DFT (PBEsol) run on La2PtPd3Al4 (P-4m2, #115), Ni dopant on an Al site (NiAl) (site 2 of 3), site fraction 1/16 finished: substitution energy = 1.30 eV
r2SCAN+rVV10 run on CuBS2 (I-42d, #122), Ni dopant on a B site (NiB), site fraction 1/10 finished: substitution energy = 0.47 eV
DFT (PBEsol) run on luzonite Cu3AsS4, Mn dopant on an As site (MnAs), site fraction 1/5 finished: substitution energy = -1.17 eV
optPBE-vdW run on Ca2Cu3InGa4 (P-4m2, #115), Pb dopant on an In site (PbIn), site fraction 1/4 (remark: doubtful: it includes the strain energy of another functional's geometry) finished: substitution energy = 0.47 eV
hybrid DFT (HSE06) run on SnGe3 (Cm), P substituting for Ge (site 4 of 12), 1 in 36 (remark: doubtful: it includes the strain energy of another functional's geometry) finished: substitution energy = 0.72 eV
hybrid DFT (HSE06) run on Pd2AgSn4 (R-3m, #166), Sb dopant on a Sn site (SbSn) (10-fold site), site fraction 1/16 finished: substitution energy = 0.16 eV
hybrid DFT (HSE06) run on In7Sn2 (P-31m, #162), Sb dopant on a Sn site (SbSn), site fraction 1/6 (remark: doubtful: it includes the strain energy of another functional's geometry) finished: substitution energy = 0.12 eV
DFT (PBEsol) run on fluorite-type cobalt disilicide, Cr dopant on a Si site (CrSi), site fraction 1/16 finished: substitution energy = 0.86 eV